First-principles data

Crystal; Symmetry; System; Method; Remark; Work function [eV]; experiment
TeSe; P212121; (001) surface, 11.0 Å film; PBEsol; doubtful; 4.8; -
Ru2ZnO6 (101); #136; 8.1 Å film; PBEsol; -; 6.3; -
CrZrTaC3 (010); #44; 4.5 Å film; PBEsol; -; 3.5; -
NiCuIn4 (101); #123; 7.1 Å film; r²SCAN; -; 4.2; -
Zr2NbBi (110); #123; 12.9 Å film; r²SCAN+SOC; -; 4.0; -
Ag4Al3; -; thin film exposing the (100) face, about 11 Å thick ({211} on the underlying cubic axes), with Hg for the outermost Ag; HSE12s; -; 4.4; -
Co4Ni5 (100); #139; 7.4 Å film; LDA; -; 4.5; -
Sc2PdCu2 (110); #139; 11.6 Å film; PBEsol; -; 3.8; -
IrCo2Al (110); #123; 9.2 Å film; r²SCAN; -; 4.6; -
VO2 (110); #87; 14.1 Å film; r²SCAN; -; 5.8; VO2 (P21/c): work function = 4.81 eV
Mg2Sc2Pt3 (11-20); #166; 9.1 Å film; HSE06; -; 3.8; -
CaCoNi2Ga4 (11-20); #166; 6.0 Å film; PBEsol; -; 4.3; -